Crystal	Case	Theory	Remark	Ionization potential (IP) [eV]
ordered In0.5Ga0.5S0.5Se0.5	free-standing 2D crystal	DFT-PBEsol	doubtful	5.8
GeSe	sheet	DFT-PBEsol	-	4.3